DFT results

Calculations on an O atom (bonded to 1 In and 3 Zn; 3.10 Å from the defect) at an O vacancy (charge +2; the missing O was bonded to 4 In; nearest metals In at 1.8 Å, In at 2.2 Å, In at 2.2 Å, In at 2.8 Å and In at 3.6 Å) in amorphous In-Ga-Zn oxide (In:Ga:Zn = 5:1:6) with HSE06 on r2SCAN geometries (remark: such values missed their lab check; a learned potential made the glass; includes a lasting rearrangement of the glass) yield a ¹⁷O quadrupolar coupling constant C_Q of -1.93 MHz.
With PBE0-D3(BJ), we obtain for the gas-phase reaction VPh4 → VPh3 + Ph a V-C bond length to the leaving ligand in the reactant of 2.004 Å, an overall Wiberg-Mayer bond order between the leaving ligand and the rest of the complex of 0.85, a relaxed bond force constant k_relaxed for the bond that dissociates of 219 N/m, a net Bader charge on the leaving group in the reactant of -0.43 e and an electronic bond dissociation energy without fragment relaxation of 294 kJ mol⁻¹.
Calculations on the reaction Si-O + NH3 → Si-NH2 + H-O of one molecule with one Si-O bond in SiO2 (amorphous, ordinary density, from bond switching) (prior to gas exposure, at one typical 1.62 Å bond between the Si to be attacked (bound to 4 O) and the leaving O (bound to 2 Si, bond angle 157°)) with r2SCAN+rVV10 (remark: the glass is a bond-switching model) yield a Bader charge on Si at the site of attack of 3.27 e and a leaving O Bader charge of -1.65 e.
Calculations on the reaction Si-O + NH3 → Si-NH2 + H-O of one molecule with one Si-O bond in amorphous Al2SiO5 (at one 1.57 Å bond picked for a low transition state, with the attacked Si bonded to 4 O, and the leaving O to 1 Si and 1 Al at an angle of 147° to the bond) with rev-vdW-DF2 on r2SCAN+rVV10 geometries (remark: not checked against measurements; a learned potential made the glass; other bonds change too; the search is unsure in glasses with a metal) yield a relative energy ΔE of the reactant complex (free gas + empty glass = 0) of -0.69 eV.
With r2SCAN+rVV10 on rescaled PBEsol geometries, we obtain for the [-12-10]-oriented step edge on the (10-10) face of Ru in P6_3/mmc, hexagonal (vicinal surface: (30-31), unreconstructed, step height: one layer, terrace width: 12.7 Å, terrace termination: short d_12, edge termination: 2nd lowest PBEsol energy, min. CN: 6 (Ru)) (remark: this method missed its lab check; run without spin, though a magnetic state lies lower) a step energy per repeat unit along the edge of 745 meV and a step energy per unit length of 275.7 meV/Å.
With r2SCAN+rVV10, we obtain for rock-salt AlN co-doped with 16.7 at.% Be and 16.7 at.% Hf (cation basis) (fully relaxed Al32Be8Hf8N48 supercell, one special quasi-random structure) a volume per cation of 17.83 Å³.
Calculations on an interstitial Au atom (Au_i) in 2H-WSe2 (each chemical potential set to the energy per atom of the pure element) with DFT-HSE06 (remark: a lower state may be missing; not checked against measurements) yield an E_form (E_F at midgap) of 2.91 eV, a most stable charge state with the Fermi level at midgap of 1 e, a formation energy at the VBM for charge state +1 of 2.15 eV, a formation energy at the VBM for charge state 0 of 3.36 eV and a formation energy at the VBM for charge state -1 of 4.64 eV.
Calculations on a 5-layer stack of WS2 in AbA CaC AbA CaC AcA stacking (sites lettered from the bottom, anions in capitals) with r2SCAN+rVV10 (remark: not checked against measurements) yield a valence-band maximum (VBM) at Γ vs. vacuum above the slab of -5.295 eV, a contribution of layer 1 from the bottom to the valence band maximum of 6 %, a contribution of layer 2 from the bottom to the valence band maximum of 27 %, a contribution of layer 3 from the bottom to the valence band maximum of 41 %, a contribution of layer 4 from the bottom to the valence band maximum of 22 % and a contribution of layer 5 from the bottom to the valence band maximum of 4 %.
With r2SCAN + transition-state theory with r2SCAN vibrations, we obtain for YSi in Cmcm (0.2 at.% excess Si) (remark: this method missed its lab check on diffusion in compounds; a lower path may exist) a diffusion activation energy Q of Si along [100] for net transport, not tracer diffusion, at 300 °C of 2.00 eV, a lg D of Si parallel to a at 100 °C, mass-transport diffusivity rather than tracer diffusivity, D in cm² s⁻¹ of -33.2, a lg D of Si parallel to a at 300 °C, mass-transport diffusivity rather than tracer diffusivity, D in cm² s⁻¹ of -23.7, a lg D of Si parallel to a at 400 °C, mass-transport diffusivity rather than tracer diffusivity, D in cm² s⁻¹ of -21.1, an a-axis diffusion prefactor D_0 for net transport of silicon, not tracer of 8e-07 cm²/s and an activation volume ΔV* of the net-transport diffusion coefficient of Si along a (not the tracer coefficient) of 1.14 atomic volumes.
With LAK on r2SCAN geometries, we obtain for a Zn atom (bonded to 4 O at 1.90 to 2.03 Å) in In-Ga-Zn oxide (amorphous, 1:3:6 metal atomic ratio) (melt-quench model no. 1, without defects) (remark: such values missed their lab check; a learned potential made the glass) a ⁶⁷Zn NMR quadrupolar coupling parameter C_Q of -12.6 MHz.
Calculations on an isolated pair of neutral B and Mo atoms (lowest electronic state found, positive if the Mo end is positive) with scalar-relativistic r2SCAN yield a μ at 0.9 Å separation of -0.60 D, a μ at 1 Å separation of 2.53 D, a μ at 1.1 Å separation of 3.69 D, a μ at 1.2 Å separation of 4.17 D, a μ at 1.3 Å separation of 3.95 D and a μ at 1.4 Å separation of 4.21 D.
Calculations on a substitutional Te impurity at the O site (Te_O) in monoclinic ZrO2 (O site, CN = 3 (Zr), d_avg = 2.09 Å, M = 1 μB (q = +1), 0 μB (q = 0)) with DD-r2SCAN (remark: it has rearranged away from the named sites; one charge is never the lowest (negative U); the host also self-traps holes; from an extrapolated curve; such barriers missed their lab check, and real ones can be far lower) yield a classical thermal barrier for hole capture from the 1D configuration-coordinate model, starting charge state 0 of 1.70 eV.
Calculations on the surface reaction CH3C(O)CHC(CH2)O_ads → CH2C(O)CHC(CH2)O_ads + H_ads on single-crystal Co(0001) with harmonic transition-state theory on optB88-vdW//rev-vdW-DF2 (remark: the same calculation in rev-vdW-DF2 missed its lab check on barriers) yield a log10(k_f/s⁻¹) at 200 °C of 5.4, a log10(k_f/s⁻¹) at 300 °C of 6.7, a log10(k_f/s⁻¹) at 400 °C of 7.7 and a lg(k_rev/s⁻¹) at 300 °C, site-normalised, unit coverages of 6.1.
With r2SCAN+rVV10, we obtain for AlMe2Cl adsorbed on bare bixbyite Y2O3(111) (coverage 0.52 per nm², intact) (remark: not checked against measurements; partly dissociated, with a bond stretched by over 18%; counts from the monomer, though the vapour can be largely dimers) an adsorption energy, negative when adsorption is favourable of -3.60 eV.
Calculations on the reactant complex of the gas-phase ligand exchange Ti(N(CH3)2)2Cl2 + AlH3 → TiH(N(CH3)2)Cl2 + AlH2(N(CH3)2) (singlet) with ωB97X-D3(BJ) yield a Ti–N separation for the bond that undergoes scission in the reaction of 1.84 Å, a Mayer bond order for the titanium–nitrogen bond that undergoes cleavage in the reaction of 1.26, an Al–H separation for the bond that undergoes scission in the reaction of 1.66 Å, a Mayer bond order for the aluminum–hydrogen bond that undergoes cleavage in the reaction of 0.52, a d(Ti–H) for the bond formed by the reaction of 1.87 Å and a Mayer bond order of the Ti–H bond formed in the reaction of 0.39.
With ωB97M-V//r2SCAN+rVV10, we obtain for the reaction Hf* + NH3(g) → Hf(NH3)* at a top Hf atom (originally bonded to already come out onto the surface, 6.3 Å from its site, and has 6 F) on fluorine-terminated m-HfO2(-111) with a F surface density of 18.3 nm⁻² (on a reconstructed surface, cell area 1.31 nm²) (remark: not checked against measurements; the surface has many rebuilt forms, and lower ones may exist; the surface is metastable, as it has a lower form) a reaction energy of the ligand's uptake of -1.59 eV.
Calculations on a Zn atom (neighbours O at 1.91, 1.98 and 2.05 Å; nearest metal Zn at 2.81 Å; 2.03 Å from the defect) with the most spin in its sphere at an O vacancy holding one H (charge 0; as H on metal; the missing O was bonded to 5 Zn; nearest metals Zn at 2.0 Å, Zn at 2.2 Å, Zn at 2.2 Å, Zn at 2.4 Å and Zn at 2.4 Å) in amorphous gallium zinc oxide with an atomic Ga:Zn ratio of 1:5 with DFT-r2SCAN (remark: a learned potential made the glass; it may ionize in a larger cell; this form is never the stable one in HSE06) yield a s-orbital spin population in the atom's PAW sphere of 0.072 electrons, a p-orbital spin population in the atom's PAW sphere of 0.055 electrons and a d contribution to the atomic spin moment inside the PAW sphere of 0.006 electrons.
With r2SCAN+rVV10, we obtain for an inhibitor layer of pyridine (bound by pyridine → C5H4N* + ½ H2) on clean (111) facet of Cu (supercell area of 1.48 nm²) (remark: this method missed its lab check on layers' densities and losses) a reaction energy per added molecule from 0 to 0.7 per nm² of -0.44 eV, a reaction energy per added molecule from 0.7 to 1.3 per nm² of -0.48 eV, a reaction energy per added molecule from 1.3 to 2 per nm² of -0.42 eV, a reaction energy per added molecule from 2 to 2.7 per nm² of -0.33 eV, a reaction energy per added molecule from 2.7 to 3.4 per nm² of -0.30 eV and a reaction energy per added molecule from 3.4 to 4 per nm² of -0.29 eV.
Calculations on wurtzite GaN with Mg on 16.7% of the cation sites and Si on 16.7% of the cation sites ((0001) film at 0% biaxial strain, one quasi-random Ga32Mg8Si8N48 cell) with DFT (LDA) (remark: not checked against measurements) yield a squared thickness-mode coupling factor k_t² of 2.7 %.
With DFT-r2SCAN, we obtain for an O atom (bonded to 2 Ga and 1 Zn; 3.84 Å from the defect) at interstitial H (charge -1; as a hydroxyl; nearest metals Zn at 2.3 Å, Zn at 2.5 Å, Zn at 2.6 Å, In at 2.7 Å and Ga at 3.3 Å) in InGaZnO4 in the amorphous phase (remark: not checked against measurements; a learned potential made the glass; it may ionize in a larger cell; metals trap two of the electrons, and in HSE06 such forms are almost never as stable as charge +1; without the cell's charged background, about 0.2 eV higher per unit of positive charge; with the core hole its sign may differ) an O 1s XPS binding energy shift (initial-state approximation) referenced to the mean of all O sites in the defect-free film of 0.39 eV and an initial-state O 1s core-level binding energy shift relative to the same atom in the defect-free structure of 0.30 eV.
With DFT-HSE06, we obtain for a substitutional P impurity at the O site (P_O) in C-type Sc2O3 a nearest-neighbor P-Sc distance (charge state -1) of 2.31 Å and a P off-site displacement, q = -1 of 0.45 Å.
Calculations on AlH(N(CH3)2)2 adsorbed on Al-terminated θ-CuAl2(001) with rev-vdW-DF2 yield a vibrational zero-point energy change accompanying adsorption of 0.06 eV, a work-function difference between the surface with and without the adsorbate, one adsorbate per 1.46 nm² of -0.51 eV and a highest harmonic wavenumber of the adsorbate of 3022 1/cm.
With PBE0-D3(BJ)//ωB97X-D3(BJ), we obtain for the gas-phase bond fission of NbO2Cl yielding NbOCl + O (remark: not checked against measurements) a D_0 of 6.52 eV.
Calculations on HCOOH on H-terminated Si(111), all top-layer Si dangling bonds capped by H (molecularly adsorbed at 0.87 per nm²) with r2SCAN+rVV10 yield a surface deformation energy of 0.01 eV, a distortion energy of the adsorbate, E_dist,ads of 0.00 eV, an adsorbate-slab interaction energy, excluding deformation energies of -0.20 eV, a nonlocal dispersion contribution to the adsorption energy of -0.12 eV, a change in vibrational zero-point energy (ZPE) due to adsorption of 0.01 eV and a highest harmonic vibrational frequency of the adsorbate of 3663 1/cm.